Computed values

Q: What does PET-OMAD-S (machine-learned potential) give for C₃GeSi₄(010) surface (Cm) (d_slab = 4.8 Å)?
A: The specific surface energy is 1.50 J m⁻².

Q: What does PBEsol+D3 give for the (11-20) surface of MgCdAsCl (P3m1) (4.4 Å film)?
A: The calculated minimum direct band gap is 1.570 eV.